Simulation summary

an optimally tuned hybrid with spin-orbit coupling gives gittinsite (CaZrSi2O7) a computed band gap of 8.16 eV. DFT (r2SCAN) predicts that Fe2Co3Si in Cmmm has a largest atomic moment of 3.11 μB, a magnetisation of 1.86 T, a size of the spin polarisation at Fermi level of 2 % and a lead of parallel spins over the best other order of 165 meV per magnetic atom. DFT (r2SCAN) predicts that the (10-10) surface of Ti2ZnN in P63/mmc has a work function of 3.52 eV. r²SCAN+rVV10 predicts that K2S5 in P212121 has a density of 2.23 g/cm³, an energy above competing phases of -11 meV/atom and a cohesive energy of 3.18 eV/atom. When it is measured, the density is 2.13 g/cm³. hybrid DFT (HSE06) gives Ca3MgO4 in #221 a magnetic moment of 0.00 μB per atom. DFT (r2SCAN) gives Mn2Ir in #65 (elements: metals) an energy of the cheapest swap of two unlike atoms of 0.56 eV. DFT (r2SCAN) predicts that Ti15WS32 in R-3m has a density of 3.40 g/cm³, an energy above competing phases of 40 meV/atom, a cohesive energy of 5.02 eV/atom and a states at Fermi level of 0.18 per eV per atom. DFT (r2SCAN) gives CuGePS in Pca21 a density of 4.41 g/cm³, an energy above competing phases of 8 meV/atom and a cohesive energy of 3.81 eV/atom. r²SCAN+rVV10 predicts that Pd3Se8 in #148 has a bulk modulus of 65 GPa. DFT (r2SCAN) predicts that CaMg2Ni9 in #166 has a magnetic moment of 0.32 μB per atom. r²SCAN+rVV10 gives Sc2SnTe4 in #62 a formation energy of -1.07 eV per atom. DFT (r2SCAN) gives TaRh7 in P4/mmm a density of 13.23 g/cm³, a cohesive energy of 6.01 eV/atom and a states at Fermi level of 1.071 per eV per atom.